{"compound": "rutile MgF2", "space_group": "P42/mnm", "system": "interstitial Si", "method": "r2SCAN", "Bader charge of the Si atom (defect charge +4) [e]": 3.43, "Bader charge of the Si atom (defect charge +1) [e]": 1.06, "Bader charge of the Si atom (defect charge 0) [e]": 0.25, "Bader charge of the Si atom (defect charge -1) [e]": -0.52, "Bader charge of the Si atom (defect charge -2) [e]": -1.32, "Bader charge of the Si atom (defect charge -3) [e]": -2.05}
{"compound": "amorphous SiO2 with 1.4 free OH groups per square nanometre", "system": "top Si atom (originally bonded to 4 O) carrying 1 hfac (the surface has 1 H on its O atoms), 1.45 nm² cell", "method": "r2SCAN+rVV10", "remark": "a state may be metastable; one patch of a glass that a learned potential made; the site is in a strained three-membered ring; the surface is metastable, as it has a lower form", "Bader charge of the Si atom [e]": 3.35, "total Bader charge of the ligands [e]": -0.85, "outward displacement of the Si atom [Å]": -0.31, "length of the Si atom's shortest bond to the surface [Å]": 1.60, "number of the Si atom's remaining bonds to the surface": 2}
{"compound": "HZO", "space_group": "Cmmm, no. 65", "system": "Si_O defect, on the 4g site with 1 Hf + 2 Zr neighbours at a mean 2.10 Å", "method": "r2SCAN", "remark": "this charge state isn't settled", "Bader charge of the Si atom (defect charge -4) [e]": -1.77}